First-principles data

When SnPd5 (space group C2/m) is calculated with HSE06 hybrid DFT (remark: doubtful: it includes the strain energy of another functional's geometry), the formation energy from the elements is -0.50 eV per atom.
When Sn4TeS7 (space group Fmm2) is calculated with HSE06+D3(BJ), the mean atomic volume is 26.1 Å3/atom.
We ran BLYP on NiPt6Mg5 (space group Immm) and found that its electronic DOS in a window of about ±0.4 eV centered on the Fermi energy is 0.500 states/eV per atom.
We ran r2SCAN meta-GGA on neutral V_Pd in 1T-PdSe2 (27 atoms/cell) and found that its electronic DOS in a window of about ±0.4 eV centered on the Fermi energy is 0.431 states/eV per atom.